Computed values

Cu5ZnGa2 (space group P4/mmm) | r²SCAN | states at the Fermi level: 0.23 per eV per atom
Sr2NiSn6 (space group P-3m1) | r²SCAN | volume: 26 Å³/atom